| Formula | Case | Functional | Remark | Result |
|---|---|---|---|---|
| antipolar Pbca ZrO₂ co-doped with 6.25% Al and 6.25% Y on the cation sublattice and charge-compensated by 3.12% vacancies on the O sublattice | cell and ions relaxed to zero stress, single Zr₂₈Al₂Y₂O₆₂ SQS cell | r²SCAN | not checked against measurements | shortest pseudocubic lattice parameter 5.068 Å; intermediate edge length of the pseudocubic cell 5.098 Å; longest edge of the pseudocubic cell 5.235 Å |
| β-Si₃N₄(0001) (6.0 NH₂/nm², 6.0 NH/nm²) after uptake of 4.0 HF/nm² | cell area 1.50 nm² | r²SCAN+rVV10 | - | surface-modification-induced change in vacuum level relative to the electrostatic potential at the slab center 0.69 eV |
| oxidation of the Si–H bond in the SiGe cluster model SiH(GeH₃)F–H by HO₂⁻ in water | with 3 extra water molecules treated explicitly, 1 mol L⁻¹ etchant, oxidation via a multistep mechanism | r²SCAN-D4/SMD//B3LYP-D4 | this method missed its lab check; the change with temperature is unreliable | log10 k (Eyring, per bond, k in s⁻¹, 80 °C, 1 M etchant) 8.5 |
| the reaction CH3NC* → CH2NC* + H* on RhAl(110) | - | non-spin-polarized r²SCAN+rVV10//rev-vdW-DF2 | the same calculation in rev-vdW-DF2 missed its lab check; these minima needn't be the lowest | forward energy barrier measured from the nearest reactant-side minimum along the reaction path 1.500 eV; ETS − E(local minimum just after the TS) 0.063 eV |
| Ba-doped tetragonal (P42/nmc) ZrO₂ with Ba on 3.12% of cation sites and compensating vacancies on 1.56% of O sites | epitaxially strained to the (111) plane of the polar phase at -1% biaxial strain, in its own lowest-energy orientation, single Zr₃₁BaO₆₃ SQS | r²SCAN | the same calculation in r2SCAN+rVV10 missed its lab check; the tetragonal cell is distorted, and is tetragonal only on average; linear only in small fields | mean static dielectric constant at fixed strain 38.2; static relative permittivity perpendicular to the film plane, strain held fixed, 4-fold axis inclined about 55° to the normal 39.3; smallest principal value of εr^S (static) 20.5; intermediate principal static κ at fixed strain 46.0; largest eigenvalue of the static dielectric tensor at fixed strain 48.2 |
| the reaction Ti(N(CH3)2)2(NH)* → Ti(N(CH3)2)(NH)* + N(CH3)2* on N/Ti-terminated TiN(100) | - | harmonic transition-state theory on RPBE//rev-vdW-DF2 | - | decadic logarithm of the forward rate coefficient in s⁻¹ at 200 °C -6.6; decadic logarithm of the forward rate coefficient in s⁻¹ at 300 °C -3.2; decadic logarithm of the forward rate coefficient in s⁻¹ at 400 °C -0.8; log10(k_rev/s⁻¹) at 300 °C, per site at unit coverages 5.0 |
| amorphous In-Zn-O with In:Zn = 2:1 | In atom (bonded to 5 O; 3.04 Å from the defect) at interstitial H (charge -1; as H on metal; nearest metals In at 1.8 Å, In at 1.9 Å, Zn at 2.9 Å, In at 3.0 Å and Zn at 3.4 Å) | HSE06 on r²SCAN geometries | such values missed their lab check, which had only other elements; a learned potential made the glass; usually not the lowest form at this charge | C_Q(¹¹⁵In) 114 MHz |
| one Pd atom on a free-standing 1H-MoTe₂ monolayer with a top-bottom Te vacancy pair at the closest possible separation | - | HSE06+rVV10 on r²SCAN+rVV10 geometries | not checked against measurements; leaving the opening costs more | ΔE‡ for passage through the sheet, relative to the landing site 0.93 eV |